Computed values

LaY3Hf2Ta2N10 in Amm2 by DFT-r2SCAN → calculated E_gap 0.48 eV
Pa3YN4 in P4/nmm, no. 129 by DFT-PBEsol → magnetic moment 0.00 μB/atom